Computed values

At the revTPSS level, L12 Fe3Ga shows a calculated band gap of 0.00 eV.
At the revPBE level, Mo2CoS4 (C2/m) shows a calculated band gap of 0.00 eV.